DFT results

cubic Y₂O₃ in Ia3̄, cubic, Ca_Y-Zr_Y associate, charge -1, spin 1/2, on the Y site with 6 O at a mean 2.28 Å and the Y site with 6 O at a mean 2.28 Å, about C1 symmetry, nucleus: O with 1 Zr at 2.15 Å and 3 Y at 2.25 to 2.32 Å, 2.15 Å from the atom with the most spin by PBEsol on HSE06 geometries → isotropic ¹⁷O hyperfine coupling a -8.61 MHz, axial ¹⁷O hyperfine coupling b (A∥ = a + 2b) -3.75 MHz, quadrupole coupling eQVzz/h of ¹⁷O -1.23 MHz, net spin on the atom (in its Voronoi cell) 0.069 electrons
ordered PbZr₀.₅Ti₀.₅O₃ in R3m, rhombohedral, Be_Zr defect by r2SCAN (remark: this charge state isn't settled) → Bader charge of the Be atom (defect charge 0) 1.75 e